First-principles data

Pd9AgBi2 (#123); r2SCAN; shear modulus: 39.3 GPa; E-modulus: 108 GPa; Poisson ratio (ν): 0.38; ρ: 12.4 g/cm3; inverse volume compressibility: 147 GPa; universal anisotropy index (5G_V/G_R + K_V/K_R − 6): 1.2
Zr3Rh4 (#148); r2SCAN; shear modulus: 22.5 GPa; E-modulus: 64.8 GPa; Poisson ratio (ν): 0.44; ρ: 9.55 g/cm3; inverse volume compressibility: 181 GPa; universal anisotropy index (5G_V/G_R + K_V/K_R − 6): 14